With HISS, we obtain for substitutional In on an Hf site near the amorphous HfO2/amorphous InGaZn4O7 interface (z = 1.1 Å into a-HfO2 (z = 0 at interface 2), bonding neighbors: 6 O) (remark: one site in one model; shallow levels aren't counted) a stable charge state at the VBM of amorphous InGaZn4O7 of 1 e and a q at EF = E_CBM of amorphous InGaZn4O7 of -1 e.